compound, space group, theory, formation energy [eV/atom]
LaB12, #225, r²SCAN, -0.23
SrAcGaTiO6, P4/nmm, PBE0, -3.06
Sc4Si7, P-6m2, r²SCAN, -0.57
Li2SrGeS4, #121, HSE, -1.37
Ag2TiO3, #173, r2SCAN+U, -1.76
CsTlAg2I4, P4/mcc, r2SCAN+rVV10, -0.77
CsInWO4BrCl, #12, HSE, -1.91
Ba3GaN3HF, #9, r²SCAN, -1.28